{"compound": "BaMg2PbSn", "space_group": "P4/nmm", "system": "wavelength: 633, thickness: 10", "method": "r²SCAN+rVV10, from the optical spectrum", "plasma frequency of the conduction electrons [eV]": 4.37}